| Compound | Space group | Functional | Formation energy [eV/atom] |
|---|---|---|---|
| HfTaFe₄ | No. 216 | HSE06 | -0.07 |